First-principles data

With HISS, we obtain for Sc3MgAg2 [P4/mmm] a density of states within about 0.2 eV of the Fermi level of 0.553 states/eV per atom. Calculations on TiNb5 [Cmmm] with PBEsol yield a density of states within about 0.2 eV of the Fermi level of 1.549 states/eV per atom, a shear modulus (Hill average) of 31.95 GPa, a Young's modulus (Hill average) of 90.14 GPa, a Poisson's ratio (Hill average) of 0.411, a longitudinal speed of sound in a polycrystal of 5.073 km/s and a transverse speed of sound in a polycrystal of 1.975 km/s.